Simulation summary

| formula | symmetry | system | theory | remark | substitutional energy [eV] |
|---|---|---|---|---|---|
| MgHgTe$_2$ | Pmn2$_1$ | In substituting for Hg, 1 out of 8 | PET-OMat-S (machine-learned potential) | - | -0.31 |
| CrMnPd6 | P4/mmm | Co substituting for Cr, 1 in 4 | r2SCAN meta-GGA | - | 0.42 |
| SrLa$_2$Bi$_9$ | P4/mmm | Mg substituting for Bi (site 2 of 4), 1 out of 18 | HSE06 hybrid DFT | - | -0.17 |
| CaIrO$_3$ | Cmcm | Cl substituting for O (4-fold site), 1 out of 18 | mBEEF | doubtful: it includes the strain energy of another functional's geometry | 2.95 |